First-principles data

According to Boltzmann equation in the hybrid HSE06, hexagonal ScTa3O6 (P63/mcm, No. 193) has a wave-like tunneling fraction of κL at 300 K from the Boltzmann transport equation with HSE06 of 0.77 %, a lattice thermal conductivity anisotropy ratio κ_max/κ_min at 300 K (BTE, HSE06) of 5.14, a κL along the lowest-κ direction at 300 K (HSE06, BTE) of 9.92 W/(m·K), a HSE06 mean relative line width of the phonon modes at 300 K from the Peierls-Boltzmann equation of 0.64 % and a directionally averaged HSE06 κL at 300 K of 37.3 W/(m·K).
According to Boltzmann equation in the hybrid HSE06, orthorhombic C5A3 (Ca5Al6O14) (Cmc21, No. 36) has a wave-like tunneling fraction of κL at 300 K from the Boltzmann transport equation with HSE06 of 32.00 % and a HSE06 mean relative line width of the phonon modes at 300 K from the Peierls-Boltzmann equation of 2.40 %.